Calculated properties

MoVS2Te2 [No. 156] by DFT-HSE06 -> calculated energy gap 0.0 eV
TiSiN2O [Cc] by DFT-PBEsol -> calculated energy gap 2.5 eV
BaPbTi2O6 [No. 225] by GW (G0W0@PBE) -> calculated energy gap 3.2 eV
Al6N5P [No. 187] by HSE06@PBE -> calculated energy gap 2.3 eV
ZrMoCo6 [No. 25] by LAK -> calculated energy gap 0.0 eV
hexagonal Na3Sb [P63/mmc] by DFT-r2SCAN -> calculated energy gap 1.0 eV; vs experiment: band gap = 1.1 eV (hexagonal, n-type photocathode)
Cs2Pb2F3I3 [Pmm2] by HSE06@PBE -> calculated energy gap 3.4 eV
In3AsSb2 [Imm2] by DFT (LDA) -> calculated energy gap 0.0 eV